1. FeCu5Au6 in Immm: DFT (r2SCAN) Cu–Au nearest-neighbor distance 2.66 angstrom, Fe–Au nearest-neighbor distance 2.68 angstrom
2. In$_2$NbO$_8$Pa in Cmmm, #65: r2SCAN shifted to the HSE06 gap threshold energy for direct absorption of 1 per micrometer 4.62 eV, calculated onset energy in excess of the band gap E$_g$ 0.43 eV, threshold energy for direct absorption of 10 per micrometer 5.04 eV, optical absorption coefficient for vertical transitions at a wavelength of 589 nm 0.00 per μm, maximum theoretical PV efficiency for a 0.5-micrometer-thick absorber (direct absorption only) 0.0 %
3. ClOPaSe in R3m, #160: r2SCAN+rVV10 mean net atomic charge of Pa from Bader analysis 2.60 e, mean net atomic charge of O from Bader analysis -1.19 e, mean net atomic charge of Se from Bader analysis -0.77 e, mean net atomic charge of Cl from Bader analysis -0.64 e
4. CrGeTi in Pnma, #62: DFT (r2SCAN) C$_{44}$ 90.9 GPa, C$_{55}$ 78.5 GPa, C$_{66}$ 112 GPa
5. CGeLa$_3$ in Pmc2$_1$, #26: DFT (r2SCAN) n(La 5d) per atom summed over filled states 2.0, n(La 4f) per atom summed over filled states 0.2, band center ε_4f − E$_F$ of occupied La states -1.48 eV, n(Ge 4s) per atom summed over filled states 1.5, band center ε_4s − E$_F$ of occupied Ge states -7.86 eV, n(Ge 4p) per atom summed over filled states 3.1
6. Nb$_4$Se$_8$Sn in C2/m, #12: r2SCAN+rVV10 band center ε_4p − E$_F$ of occupied Se states -3.31 eV
7. GaIrNiV in I$\bar{4}$m2, #119: DFT (r2SCAN) n(Ga 4s) per atom summed over filled states 1.2, band center ε_4s − E$_F$ of occupied Ga states -8.14 eV, n(Ga 4p) per atom summed over filled states 2.6, band center ε_4p − E$_F$ of occupied Ga states -4.39 eV
8. IrNi$_5$Zn$_6$ in Cmmm, #65: DFT (r2SCAN) formation energy from the elements -0.25 eV per atom